[r2SCAN] amorphous Hf40Si37Al23 oxide (remark: a learned potential made the glass): static relative permittivity = 9.967
[r2SCAN] (La2O3)0.515(SiO2)0.348(HfO2)0.136 glass (remark: a learned potential made the glass): static relative permittivity = 19.237
[r²SCAN+rVV10] amorphous P10Se60Te30 (remark: a learned potential made the glass): static relative permittivity = 26.0
[r2SCAN] (SnO2)0.593(In2O3)0.235(GeO2)0.173 glass (remark: a learned potential made the glass): static relative permittivity = 14.429